Simulation summary

Calculations on Si-N bond breaking by H2O (H3PO4-assisted, aqueous, Si3N4 cluster model Si(NHSiH3)2(NH2)-NHSiH3) (3 added explicit waters, c(etchant) = 1 mol/L, along the associative path) with ωB97M-V/SMD//B3LYP-D4 (remark: this method missed its lab check; another of the molecules may react from a side branch more easily; ωB97M-V's Si-N barriers are far below those from measured etch rates) yield a gas-phase electronic contribution to the activation free energy at 25 °C of 62.7 kJ/mol, an implicit solvation term in ΔG‡ (25 °C) of -41.9 kJ/mol, a ZPE correction to the activation free energy at 25 °C of 6.4 kJ/mol, a thermal enthalpy term ΔH‡_therm of the Gibbs energy of activation at 25 °C of -3.5 kJ/mol and an entropic barrier −TΔS‡ at 25 °C of 9.3 kJ/mol. Calculations on a chromium substitutional on magnesium in magnesium monoxide (net spin moment: 2 μB for charge +2, 3 μB for charge +1) with DD-r2SCAN yield a charge-state transition level (2+/+) referenced to the VBM of 1.06 eV and a charge-state transition level (2+/+) under the CBM of 7.56 eV. Calculations on a magnesium–oxygen defect pair (Mg_Al–O_N) in aluminium nitride (charge +1, spin 1/2, about Cs symmetry, nucleus: O with 3 Al at 1.89 to 1.93 Å and 1 Mg at 2.02 Å, part of the defect, 3.36 Å from the atom with the most spin) with r2SCAN on HSE06 geometries yield a ¹⁷O CQ of 1.82 MHz and a net unpaired spin inside the atomic Voronoi polyhedron of 0.001 electrons. Calculations on a Co atom (bonded to 4 C, and to 3 Al of the surface) of intact adsorbed CoCp(CO)2 on bare Al(111) (coverage 0.91 per nm²) with RPBE ΔSCF on r2SCAN+rVV10 geometries (remark: its lab check passed, but had no case like this; partly dissociated, with a bond stretched by over 18%; its calibration, in a metal, may not carry over; less sure for a transition metal in a compound) yield a Co 2p3/2 core-level binding energy relative to EF (calibrated against one experimental peak) of 779.36 eV. With r2SCAN+rVV10, we obtain for the reaction O-SiH(NMe2)2* + OH → O-SiH(NMe2)(NMeCH2)* + H2O (hydrogen abstraction by a radical; following O-H* + SiH(NMe2)3 → O-SiH(NMe2)2* + HNMe2; the grafted Si is bonded to one O of the surface) on α-cristobalite SiO2(101) with 4.9 single silanols per nm² (1.63 nm² cell) (remark: not checked against measurements; an electron probably moves, or a bond changes, on adsorption; the surface has already gained unpaired spins) an energy change on reactant adsorption (adsorbed minus separated) of -1.88 eV. With RPBE//r2SCAN+rVV10, we obtain for the reaction H* + H* → H2(g) (recombinative desorption; both atoms leave one Si atom) with both atoms from the first of two neighbouring top atoms that aren't dimerised (SiH-H and SiH-H) on H-covered Si(001)-2×1, strained by +1.5% in its plane (2.44 nm² cell) (remark: r2SCAN+rVV10 missed its lab check on barriers) a highest minimum-to-saddle barrier of 1.90 eV and a backward barrier, largest climb from a minimum to a saddle of 0.13 eV. Calculations on a fluorine–lanthanum defect pair (F_O–La_Hf) in hafnium(IV) oxide [#29] (charge -1, spin 1/2, on the O site with 3 Hf at a mean 2.10 Å, about C1 symmetry, nucleus: O with 4 Hf at 2.12 to 2.22 Å, 2.12 Å from the atom with the most spin) with DD-PBE0 on HSE06 geometries (remark: this charge is never the stable one; the electron may be partly the host's own) yield an a_iso(¹⁷O) of -10.4 MHz, a ¹⁷O dipolar hyperfine coupling T (A∥ = a_iso + 2T) of -7.39 MHz, a ¹⁷O CQ of 0.86 MHz and a net unpaired spin inside the atomic Voronoi polyhedron of 0.096 electrons. With r2SCAN+rVV10, we obtain for one H2O molecule in Nb2O5 with an amorphous structure (static, min.-energy site, 1 cell, d(center–nearest atom) = 2.4 Å in pristine glass, min. contact d(H···O) = 1.64 Å) (remark: a learned potential made the glass; for the intact gas, which may also react with the glass) an ω_harm of the guest (7th highest mode, fixed host) of 420 cm⁻¹, an ω_harm of the guest (8th highest mode, fixed host) of 270 cm⁻¹ and an ω_harm of the guest (9th highest mode, fixed host) of 180 cm⁻¹.